Computed values

Formula, Method, Remark, Thermochemical threshold energy at 0 K [eV]
the gas-phase dissociative electron attachment e⁻ + TaCl3(NH2) → TaCl3 + NH2⁻, CCSD(T)//ωB97X-D3(BJ), not checked against measurements; a ground state's spin is unsure, 3.28
the gas-phase dissociative electron attachment e⁻ + Te(OH) → Te⁻ + OH, ωB97M-V//ωB97X-D3(BJ), not checked against measurements, 0.70
gas-phase dissociative ionization e⁻ + Mo(tBu)F5 → MoF5⁺ + tBu + 2 e⁻, PBE0-D3(BJ)//ωB97X-D3(BJ), not checked against measurements, 10.92
the gas-phase dissociative electron attachment e⁻ + MoCl2(OEt) → MoCl2⁻ + OEt, CCSD(T)//ωB97X-D3(BJ), not checked against measurements; a structure keeps a stray imaginary mode, 1.53
gas-phase dissociative ionization e⁻ + HfCp(OMe)2 → Hf(OMe)2⁺ + Cp + 2 e⁻, B2GP-PLYP-D3(BJ)//ωB97X-D3(BJ), not checked against measurements, 10.38
gas-phase negative ion formation via e⁻ + ReOF₅ → ReOF₄⁻ + F, B2GP-PLYP-D3(BJ)//ωB97X-D3(BJ), not checked against measurements, 0.19
the gas-phase dissociative electron attachment e⁻ + Al(tBu)Cl2 → AlCl2 + tBu⁻, ωB97M-V//ωB97X-D3(BJ), not checked against measurements, 3.23
gas-phase dissociative ionization e⁻ + TiCp → Ti + Cp⁺ + 2 e⁻, B2GP-PLYP-D3(BJ)//ωB97X-D3(BJ), not checked against measurements; a ground state's spin is unsure, 11.68